DFT results

compound, symmetry, system, method, calculated electronic band gap [eV]
Zn2ScAs2, P-3m1, -, DFT-HSE06, 0.00
Ca2CuFeO3Se, P4/nmm, "(100) surface, 7.6 Å film", DFT-PBEsol, 0.00